Calculated properties

Q: What does TASK give for a Ge vacancy near the SiO2/strained Si0.75Ge0.25(110) interface (in-plane lattice parameter of Si) (4.6 Å into the Si0.75Ge0.25 from interface 2, site bonded to 4 Si) (remark: one site in one model; one charge is only metastable; a nearby site is lower; a lower state of another sort isn't counted; includes a wider rearrangement of the stack; the carrier is trapped on other atoms nearby; its rebonding leaves an atom further out short of a bond; the same calculation in HSE06 missed its lab check)?
A: The E(0/-1) − E_V, with E_V of Si0.75Ge0.25 is 1.80 eV and the E(-1/-2) − E_V, with E_V of Si0.75Ge0.25 is -1.44 eV.

Task: estimate the r²SCAN result for H at an interstitial site near the interface between HfO2/SiO2 and strained Si0.75Ge0.25(001) (in-plane lattice parameter of Si) (1.4 Å deep in a-SiO2 from interface 1 (top (001) surface of Si0.75Ge0.25), bonded to 2 Si at q = +1, to 1 Si at q = -1) (remark: one site in one model; its rebonding leaves an atom further out short of a bond; its depth differs with its charge; the same calculation in HSE06 missed its lab check).
Answer: E(+1/0) − E_V, with E_V of Si0.75Ge0.25 0.03 eV